First-principles data

crystal optics for second-harmonic generation (r2SCAN's bands, shifted to HSE06's gap) gives GaYTeO<sub>6</sub> (P312) (wavelength: 1064) a birefringence (λ = 1064 nm) of 0.070 and a shortest wavelength generated by phase-matched frequency doubling of 324 nm.
crystal optics for second-harmonic generation (r2SCAN's bands, shifted to HSE06's gap) predicts that Sr2(BH4)I3 (P3m1) (wavelength: 1064) has a birefringence (λ = 1064 nm) of 0.050 and a shortest wavelength generated by phase-matched frequency doubling of 474 nm.
an independent-particle absorption spectrum (r2SCAN+rVV10, shifted to G0W0's gap) predicts that ReKP<sub>2</sub> (P6<sub>3</sub>/mmc) has a birefringence (λ = 1064 nm) of 1.873, an index of refraction n for 1064 nm light of 4.33 and a calculated blueshift of the optical absorption onset from the electronic band gap of 0.09 eV.
crystal optics for second-harmonic generation (r2SCAN's bands, shifted to HSE06's gap) gives LiAlTe2 (I-42d) (wavelength: 1064) a birefringence (λ = 1064 nm) of 0.059 and a shortest wavelength generated by phase-matched frequency doubling of 806 nm.
crystal optics for second-harmonic generation (r2SCAN+rVV10's bands, shifted to HSE06's gap) gives K<sub>2</sub>TeO<sub>3</sub> (P6<sub>3</sub>) (wavelength: 1064) a birefringence (λ = 1064 nm) of 0.034 and a shortest wavelength generated by phase-matched frequency doubling of 444 nm.
crystal optics for second-harmonic generation (PBE's bands, shifted to HSE06's gap) predicts that MgCa<sub>2</sub>Si<sub>3</sub>N<sub>6</sub> (P1) (wavelength: 1064) has a birefringence (λ = 1064 nm) of 0.034 and a shortest wavelength generated by phase-matched frequency doubling of 635 nm.
crystal optics for second-harmonic generation (r2SCAN's bands, shifted to HSE06's gap) gives CaSiN<sub>2</sub> (I-42d) (wavelength: 1064) a birefringence (λ = 1064 nm) of 0.031 and a shortest wavelength generated by phase-matched frequency doubling of 690 nm.
crystal optics for second-harmonic generation (r2SCAN's bands, shifted to HSE06's gap) predicts that K2CdSiS4 (I-4) (wavelength: 1064) has a birefringence (λ = 1064 nm) of 0.084 and a shortest wavelength generated by phase-matched frequency doubling of 481 nm.